DFT results

| crystal | space group | system | method | remark | result | observed |
|---|---|---|---|---|---|---|
| cubic perovskite BaSiO3 | Pm-3m | - | LDA | - | Poisson's ratio ν_H in the Hill approximation 0.223; longitudinal sound velocity v_l (polycrystalline) 7.824 km s⁻¹; polycrystalline transverse sound velocity 4.672 km s⁻¹; Debye temperature from elastic wave velocities 702.0 K | - |
| MgLaNO | Pmc21 | - | PBEsol | - | lowest zone-center optical phonon frequency (negative if imaginary) 87.65 cm⁻¹ | - |
| Cs2GeF4Br2 | I4/mmm | - | PBEsol | - | ΔH_f -2.3 eV atom⁻¹ | - |
| In4NSbPAs | Cm | - | LDA | - | ΔH_mix relative to In4NP2As (Cm) and In4NSb2As (Cm) -7.166 meV atom⁻¹ | - |
| Na2Se5 | C2/m | - | SevenNet-l3i5 (machine-learned potential) | - | ΔH_f -0.5 eV atom⁻¹ | - |
| Mo2N | P-31m | - | rSCAN | - | theoretical band-gap energy 0.0 eV | Mo2N (phase not stated): band gap 0 eV (a metal, no gap) |
| Hg5ZnSe2Te4 | P3m1 | in the unit cell of Cd5ZnSe2Te4 | PBEsol | without LO-TO splitting | highest Γ-point phonon frequency 186 cm⁻¹ | - |
| ordered Ta3Al0.5Ga0.5 | Pm-3 | - | HSE06 | - | density of electronic states g(E) within roughly 0.2 eV on either side of the Fermi level 1.105 states/eV per atom | - |